First-principles data

[DFT-r2SCAN] amorphous InGaZnO4 of low density (5.24 g/cm³), O atom (bonded to 2 In, 1 Ga and 1 Zn; 3.60 Å from the defect) at an O vacancy holding one H (charge +1; as H on metal; the missing O was bonded to 2 In and 2 Zn; nearest metals In at 2.2 Å, Zn at 2.3 Å, Zn at 3.2 Å, In at 3.3 Å and Ga at 3.5 Å) (remark: such values missed their lab check; a learned potential made the glass; includes a lasting rearrangement of the glass; the sign means little, as η is near 1): oxygen-17 quadrupolar coupling C_Q = 1.62 MHz, quadrupolar asymmetry parameter η_Q = 0.91